DFT results

- manganese(II,III) oxide (Mn3O4) [I41/a], neutral manganese-site vacancy (site 2 of 2), calculated in a cell of 28 atoms: B3PW91 calculated largest spacing between adjacent energy levels near the Fermi level 2.297 eV, calculated energy of the lowest unoccupied state relative to the highest occupied state 2.297 eV, total magnetization of the cell 5 μB, maximum site-projected spin moment 4.468 μB
- AgAuS2 [P21/c]: evGW@r2SCAN (remark: doubtful: the k-points may have missed a band edge, or a crossing of bands) calculated largest spacing between adjacent energy levels near the Fermi level 1.516 eV, calculated energy of the lowest unoccupied state relative to the highest occupied state 1.516 eV
- Cd5S5SeZn [Cm], neutral selenium on the sulfur site (site 4 of 5), calculated in a cell of 36 atoms: RS-DDH calculated largest spacing between adjacent energy levels near the Fermi level 2.374 eV, calculated energy of the lowest unoccupied state relative to the highest occupied state 2.374 eV
- keatite (silica), selenium substitutional on oxygen (site 1 of 3), on 1 of 24 sublattice sites: PBEsol calculated largest spacing between adjacent energy levels near the Fermi level 4.073 eV, calculated energy of the lowest unoccupied state relative to the highest occupied state 4.073 eV [experiment: undoped SiO2 (phase not stated): band gap = 9.0 eV (indirect)]
- 2H-copper aluminum oxide: HSE06 calculated largest spacing between adjacent energy levels near the Fermi level 3.501 eV, calculated energy of the lowest unoccupied state relative to the highest occupied state 3.501 eV
- AsBr2ClSr3 [P4/mmm]: DD-RSH-CAM calculated largest spacing between adjacent energy levels near the Fermi level 2.849 eV, calculated energy of the lowest unoccupied state relative to the highest occupied state 2.849 eV
- O4RhScZn [Imma], ruthenium substitutional on rhodium, on 1 of 4 sublattice sites: HSE06 calculated largest spacing between adjacent energy levels near the Fermi level 2.025 eV, calculated energy of the lowest unoccupied state relative to the highest occupied state 2.025 eV, total magnetization of the cell 1 μB, maximum site-projected spin moment 0.751 μB
- Sr2LaSbO6 [P21/c]: DSH calculated largest spacing between adjacent energy levels near the Fermi level 7.032 eV, calculated energy of the lowest unoccupied state relative to the highest occupied state 7.032 eV
- RbSSe2Sn [P-1], phosphorus substitutional on selenium (5-fold site), on 1 of 12 sublattice sites: HSE06 calculated largest spacing between adjacent energy levels near the Fermi level 1.596 eV, calculated energy of the lowest unoccupied state relative to the highest occupied state 1.596 eV, total magnetization of the cell 1 μB, maximum site-projected spin moment 0.308 μB
- hafnium germanate (HfGeO4) [I41/a], manganese substitutional on hafnium, on 1 of 4 sublattice sites: HSE06 calculated largest spacing between adjacent energy levels near the Fermi level 2.341 eV, calculated energy of the lowest unoccupied state relative to the highest occupied state 2.341 eV, total magnetization of the cell 3 μB, maximum site-projected spin moment 2.926 μB
- AlGa3NP3 [P3m1], neutral aluminum on the gallium site (next to 3 N and 1 P), calculated in a cell of 32 atoms: PBEsol0 calculated largest spacing between adjacent energy levels near the Fermi level 1.058 eV, calculated energy of the lowest unoccupied state relative to the highest occupied state 1.058 eV
- BeCN2 [I-4m2], boron substitutional on carbon, on 1 of 9 sublattice sites: LAK calculated largest spacing between adjacent energy levels near the Fermi level 4.202 eV, calculated energy of the lowest unoccupied state relative to the highest occupied state 0.000 eV
- lanthanum(III) selenide (La2Se3) [P21/m]: HSE06 calculated largest spacing between adjacent energy levels near the Fermi level 1.430 eV, calculated energy of the lowest unoccupied state relative to the highest occupied state 1.430 eV [experiment: La2Se3 (I-43d): band gap = 2.3 eV]
- sodium hexafluoroiridate(IV) (Na2IrF6) [P-31m], neutral iridium self-interstitial, calculated in a cell of 27 atoms: HSE06 calculated largest spacing between adjacent energy levels near the Fermi level 3.363 eV, calculated energy of the lowest unoccupied state relative to the highest occupied state 3.363 eV, total magnetization of the cell 0.000 μB, maximum site-projected spin moment 0.000 μB
- MoS4Te4W3, iodine substitutional on sulfur (site 2 of 2) in a sheet, on 1 of 12 sublattice sites: HISS calculated largest spacing between adjacent energy levels near the Fermi level 0.739 eV, calculated energy of the lowest unoccupied state relative to the highest occupied state 0.409 eV, total magnetization of the cell 1 μB, maximum site-projected spin moment 0.664 μB
- In3N8Sc4Y [Cm], phosphorus substitutional on nitrogen (site 7 of 8), on 1 of 16 sublattice sites: DD-RSH-CAM calculated largest spacing between adjacent energy levels near the Fermi level 2.145 eV, calculated energy of the lowest unoccupied state relative to the highest occupied state 2.145 eV